Computed values

| Compound | Symmetry | Theory | Remark | Result |
|---|---|---|---|---|
| TiWCoCu | Pmmm, No. 47 | r2SCAN | - | longest center-to-vertex distance in the Ti coordination polyhedron 2.721 Å |
| Zr4CO3 | Pm-3m, No. 221 | r2SCAN | doubtful: the cell and its end members may not have kept one structure | E_mix (ref. ZrC and ZrO, both Fm-3m) -97.56 meV/atom |